Compound; Symmetry; Method; Remark; Energy of formation [eV/atom]
Mn6SiGeC2; I-42m, #121; DFT-HSE06; doubtful; 0.07
TaNbMoP3; Amm2, #38; DFT-r2SCAN; -; -0.94
NiCuAl4; P-3m1, #164; rev-vdW-DF2; doubtful: it includes the strain energy of another functional's geometry; -0.21
Fe4As4SbP3; Cm, #8; DFT-HSE06; doubtful: it includes the strain energy of another functional's geometry; -0.02
MgRuGa2; P21/c; PET-OMat-S (machine-learned potential); -; -0.33
Pt3TaTeSe7; Pm; rVV10; -; -0.39
LaPt3Au; Imm2, #44; DFT-PBEsol; -; -0.48
Mg3Ga2Al; Ibam, #72; r2SCAN+SOC; doubtful: it includes the strain energy of another functional's geometry; -0.11